With r²SCAN+D4, we obtain for Si3(NH3)Cl11N in R3 a ΔHf of -1.07 eV atom⁻¹. Calculations on mercury palladium platinum telluride (Hg₂PdPtTe₄) in P3̄m1 with DFT (r2SCAN) yield a net spin moment of 0.00 μB per atom.